Task: estimate the r2SCAN+rVV10 result for Ti2NiPtGe2 (P-4m2).
Answer: energy relative to the composition-weighted average of TiPtGe and TiNiGe in their F$\bar{4}$3m forms 21.48 meV per atom